Computed values

When Hg₂BeTe₃ (space group Cmc2₁, #36) is calculated with AMSET without the carriers' screening of phonons (r²SCAN's bands fitted to HSE06's, with spin-orbit coupling), the n-type carrier mobility at 600 K computed with AMSET is 275 cm2/V·s, the AMSET thermopower at n = 10¹⁹ cm⁻³ and T = 600 K is -122 μV K⁻¹, the electron mobility μ_e at 600 K along the second-highest-mobility axis (AMSET) is 270 cm2/V·s, the electron POP scattering rate at 600 K (undoped crystal) is 55.3 per ps, the POP share of the total electron scattering rate at 600 K (pure crystal) is 96 % and the AMSET n-type PF_best/PF_worst at 600 K and the optimal doping for the best axis is 5.0.
When brannerite-type ZnV2O6 (space group C2/m) is calculated with r2SCAN, the ρ_calc is 4.36 g/cm^3, the formation energy ΔE_cp relative to the most competing phases is 5 meV/atom and the cohesive energy per atom is 5.43 eV/atom. As measured, ZnV2O6 (C2) has a density of 4350 kg/m³, or 4.35 g/cm³.
When Ti₃AlC₂ MAX phase is calculated with PBEsol, the line resistivity at 8 nm linewidth and 300 K (square cross-section) is 22.9 μΩ-cm.
When GaSiO₃ (space group P3̄1m, #162) (temperature: 300, grain: 20) is calculated with Boltzmann equation in PET-MAD, on a structure that the potential relaxed and DFT didn't, the average lattice thermal conductivity at 300 K from the Boltzmann transport equation with a machine-learned potential is 35.28 W/(m·K), the largest eigenvalue of the κ_l tensor at 300 K (MLIP + BTE) is 41.14 W/(m·K), the lowest principal lattice thermal conductivity (LTC) at 300 K from a phonon BTE calculation with a machine learning potential (MLP) is 23.58 W/(m·K), the anisotropy factor κ_lat(max)/κ_lat(min) at T = 300 K from the BTE with MLIP force constants is 1.74, the direction-averaged LTC in the isotopically pure limit at 300 K (MLP-based phonon BTE) is 35.70 W/(m·K) and the MLIP-predicted mean relative line width of the phonon modes at 300 K from the Peierls-Boltzmann equation is 0.84 %.